When RbLa2TlSe4 (P-6m2, no. 187) is calculated with r2SCAN, the heat of formation is -1.88 eV per atom.